MgZrAg, (110) film, about 12 Å thick (on the ordered crystal's own axes) by PBEsol -> lattice parameter a 4.660 angstrom, b 11.02 angstrom, average nearest-neighbor distance 2.830 angstrom, z_max − z_min of the atomic positions 9.715 angstrom
Zr-Nb-Sn compound ZrNbSn [No. 139], lead atom occupying a tin lattice site, 1-in-10 replacement by PBEsol -> electronic density of states near the Fermi level (within about 0.4 eV) 0.585 states/eV per atom